r²SCAN+rVV10 run on triclinic B2O3 (boron oxide) [No. 1] finished: energy of formation = -2.5 eV/atom; vs measured: B2O3 (phase not stated): formation enthalpy = -306.1 kcal/mol, or -2.655 eV/atom (298 K)
r²SCAN run on trigonal Ca9C2Sb2Te [No. 164] finished: energy of formation = -0.7 eV/atom
r²SCAN+U+rVV10 run on triclinic Sn3VO5 [No. 1] finished: energy of formation = -1.7 eV/atom
r²SCAN run on tetragonal Cu3AsS4 [No. 121] finished: energy of formation = -0.3 eV/atom; vs measured: Cu3AsS4 (enargite, Pmn21): formation enthalpy = -179 kJ/mol, or -0.2319 eV/atom (298.15 K)
r²SCAN+rVV10 run on monoclinic HgAlSiSb3 [No. 6] finished: energy of formation = 0.0 eV/atom
r²SCAN run on orthorhombic CaAl4As4S [No. 25] finished: energy of formation = -1.0 eV/atom
r²SCAN run on YNiHfN3 [C2/m] finished: energy of formation = -1.4 eV/atom
r²SCAN run on CaV4CoInSi [Pmm2] finished: energy of formation = -0.4 eV/atom
r²SCAN run on triclinic Ag2HfTiO5 [No. 1] finished: energy of formation = -2.3 eV/atom
r²SCAN run on hexagonal Ni3ZnAs2 [No. 191] finished: energy of formation = -0.2 eV/atom
r²SCAN run on orthorhombic NbMo2N3 [No. 31] finished: energy of formation = -0.8 eV/atom
r²SCAN+U run on monoclinic Ni2ScO3 [No. 11] finished: energy of formation = -2.0 eV/atom
r²SCAN+rVV10 run on monoclinic Ga3CrTe6 [No. 12] finished: energy of formation = -0.4 eV/atom
r²SCAN+rVV10 run on NiTeSe5 [P1] finished: energy of formation = -0.1 eV/atom
r²SCAN run on tetragonal ZnIn2SiN4 [No. 82] finished: energy of formation = -0.5 eV/atom
r²SCAN run on tetragonal Cd3Be2O5 [No. 113] finished: energy of formation = -1.9 eV/atom